Calculated properties

VASP (PBEsol with hybrid band edges) gives Ge, doped with 10^20.25 cm⁻³ Ga, grown at 900 °C a log10 hole carrier concentration (cm-3) of 20.25. VASP (PBEsol) predicts that GaSe, doped with 10^17.5 cm⁻³ Cd, grown at 700 °C with anion share 1 has a log10 hole carrier concentration (cm-3) of 17.39, a compensating charge density (log10 of the value in cm⁻³) of 15.63, a log10 of the solid solubility limit in atoms/cm³ of 17.76 and a dopant chemical potential relative to saturation of -0.0558 eV. HSE (33% exact exchange) defect energies in mass action predicts that GaAs, doped with 10^18.33 cm⁻³ Be, grown at 500 °C with anion share 0.5 has a log10 hole carrier concentration (cm-3) of 18.33 and a dopant chemical potential relative to saturation of -0.287 eV. HSE06 defect energies with mass action gives Nb-doped MoSe2 (10^19.8 cm⁻³) grown at 1100 °C with an anion share of 0.65 a log10 hole carrier concentration (cm-3) of 18.79, a log10 of the solid solubility limit in atoms/cm³ of 20.94 and a dopant chemical potential relative to saturation of -0.796 eV. Our DFT code (r²SCAN) predicts that Be-doped GaP (10^17.1 cm⁻³) grown at 750 °C with an anion share of 0.69 has a log10 hole carrier concentration (cm-3) of 17.07 and a dopant chemical potential relative to saturation of -0.907 eV. VASP (PBEsol) gives Mg/O co-doped GaAs (Mg: 10^19 cm⁻³, O: 10^17.5 cm⁻³, growth temperature: 550 °C, anion share: 0.5) a log10 hole carrier concentration (cm-3) of 18.99, a compensating charge density (log10 of the value in cm⁻³) of 13.24 and a dopant chemical potential relative to saturation of 1.15 eV. Our DFT code (r²SCAN) gives Si, doped with 10^19.75 cm⁻³ Ga, grown at 1200 °C with 10^−1 bar of hydrogen, annealed at 300 °C a log10 hole carrier concentration (cm-3) of 19.75 and a dopant chemical potential relative to saturation of -0.378 eV. VASP (PBEsol with hybrid band edges) predicts that MoS2, doped with 10^20.7 cm⁻³ Nb, grown at 1100 °C with anion share 1 has a log10 hole carrier concentration (cm-3) of 20.70, an acceptor ionization energy of 0.177 eV and a dopant chemical potential relative to saturation of 0.201 eV.